Calculated properties

ZrSnO4 (P-421m) by HSE06 hybrid DFT → total energy with respect to the I41md-ordered phase -0.177 meV atom⁻¹